{"formula": "monoclinic HfO₂", "sg": "P2₁/c", "case": "N_O–Si_Hf complex, charge -1, at a 4-fold site of O, C1 symmetry, atom: the defect's Si, with 3 O and 1 N as neighbours", "xc": "DFT (r2SCAN)", "highest local vibrational mode (LVM) frequency with only this atom allowed to move [1/cm]": 603, "Einstein-oscillator wavenumber ν̃_E for one atom vibrating along its second-stiffest axis in an otherwise rigid lattice [1/cm]": 596, "Einstein wavenumber along the softest principal axis (all other atoms fixed) [1/cm]": 506}
{"formula": "aqueous conversion of [MoO2(H2PO4)(OH)(H2O)2] (distorted octahedral, singlet, ligand bound by 1 phosphoryl O, protonated at phosphoryl O ×2) to [MoO2(H2PO4)(OH)(H2O)] (trigonal bipyramidal, singlet, ligand bound by 1 phosphoryl O, protonated at phosphoryl O ×2)", "case": "balanced by liquid water; ligand, in any protonation state: phosphate", "xc": "PBE0-D3(BJ)/SMD//B3LYP-D4 with no outer waters", "remark": "not checked against measurements", "standard-state Gibbs free energy change (25 °C) [kJ mol⁻¹]": -2.7}